| compound | case | functional | remark | harmonic O–H stretch wavenumber [cm⁻¹] | R_O-H [Å] | Bader charge of H [e] |
|---|---|---|---|---|---|---|
| interstitial H in amorphous InGaZnO4 of low density (5.24 g/cm³) | charge +1, as a hydroxyl whose O is bonded to Ga at 1.86 Å, Ga at 1.93 Å, with the next O 1.76 Å from H | r²SCAN | a learned potential made the glass; this method's wavenumbers just missed their lab check | 3109 | 0.997 | 0.64 |
| H interstitial in 2:1:3 (In:Ga:Zn) amorphous In-Ga-Zn oxide | charge -1, as a hydroxyl whose O is bonded to Zn at 1.97 Å, In at 2.14 Å, with the next O 1.56 Å from H | r²SCAN | a learned potential made the glass; this method's wavenumbers just missed their lab check | 2931 | 1.004 | 0.62 |
| interstitial H in amorphous In-Zn oxide (In:Zn = 1:3) | charge -1, as a hydroxyl whose O is bonded to Zn at 2.00 Å, Zn at 2.01 Å, In at 2.24 Å, with the next O 1.62 Å from H | r²SCAN | a learned potential made the glass; this method's wavenumbers just missed their lab check | 2885 | 1.006 | 0.61 |
| H interstitial in 2:1:2 (In:Ga:Zn) amorphous In-Ga-Zn oxide | charge -1, as a hydroxyl whose O is bonded to In at 2.06 Å, In at 2.12 Å, with the next O 1.57 Å from H | r²SCAN | a learned potential made the glass; this method's wavenumbers just missed their lab check | 2980 | 0.999 | 0.63 |
| H interstitial in an amorphous Ga-Zn mixed oxide (Ga:Zn = 5:1 by moles of metal) | charge -1, as a hydroxyl whose O is bonded to Ga at 1.92 Å, Zn at 2.04 Å, with the next O 2.45 Å from H | r²SCAN | a learned potential made the glass; this method's wavenumbers just missed their lab check | 3761 | 0.963 | 0.54 |
| H interstitial in 1:3:2 (In:Ga:Zn) amorphous In-Ga-Zn oxide | charge -1, as a hydroxyl whose O is bonded to Ga at 1.98 Å, Ga at 2.14 Å, In at 2.26 Å, with the next O 2.22 Å from H | r²SCAN | a learned potential made the glass; this method's wavenumbers just missed their lab check | 3611 | 0.973 | 0.61 |
| H interstitial in 2:3:1 (In:Ga:Zn) amorphous In-Ga-Zn oxide | charge -1, as a hydroxyl whose O is bonded to Ga at 1.89 Å, Ga at 1.92 Å, with the next O 2.17 Å from H | r²SCAN | a learned potential made the glass; this method's wavenumbers just missed their lab check | 3620 | 0.972 | 0.63 |
| interstitial H in amorphous In-Zn oxide (In:Zn = 1:5) | charge -1, as a hydroxyl whose O is bonded to Zn at 2.01 Å, Zn at 2.03 Å, Zn at 2.10 Å, with the next O 2.88 Å from H | r²SCAN | a learned potential made the glass; this method's wavenumbers just missed their lab check | 3418 | 0.977 | 0.51 |
| H interstitial in an amorphous In-Ga mixed oxide (In:Ga = 2:1 by moles of metal) | charge +1, as a hydroxyl whose O is bonded to In at 2.17 Å, In at 2.20 Å, In at 2.44 Å, with the next O 1.54 Å from H | r²SCAN | a learned potential made the glass; this method's wavenumbers just missed their lab check | 2665 | 1.020 | 0.63 |
| H interstitial in 1:2:1 (In:Ga:Zn) amorphous In-Ga-Zn oxide | charge +1, as a hydroxyl whose O is bonded to Ga at 1.99 Å, Zn at 2.25 Å, In at 2.28 Å, with the next O 1.59 Å from H | r²SCAN | a learned potential made the glass; this method's wavenumbers just missed their lab check | 2922 | 1.003 | 0.62 |
| H interstitial in an amorphous In-Ga mixed oxide (In:Ga = 1:2 by moles of metal) | charge -1, as a hydroxyl whose O is bonded to Ga at 2.08 Å, Ga at 2.09 Å, In at 2.26 Å, with the next O 2.43 Å from H | r²SCAN | a learned potential made the glass; this method's wavenumbers just missed their lab check | 3706 | 0.969 | 0.57 |
| H interstitial in an amorphous Ga-Zn mixed oxide (Ga:Zn = 2:1 by moles of metal) | charge +1, as a hydroxyl whose O is bonded to Zn at 1.89 Å, Zn at 1.89 Å, with the next O 1.65 Å from H | r²SCAN | a learned potential made the glass; this method's wavenumbers just missed their lab check | 3137 | 0.992 | 0.62 |
| interstitial H in amorphous In-Ga-Zn oxide (In:Ga:Zn = 1:4:1) | charge +1, as a hydroxyl whose O is bonded to Ga at 1.85 Å, In at 2.11 Å, with the next O 1.56 Å from H | r²SCAN | a learned potential made the glass; this method's wavenumbers just missed their lab check | 2677 | 1.019 | 0.63 |